ordered InP₀.₄As₀.₆ [R3m, no. 160]
functional: PET-MAD-S 1.6 (machine-learned potential)
remark: without LO-TO splitting
highest phonon wavenumber at q = 0 (without LO–TO splitting): 323 cm-1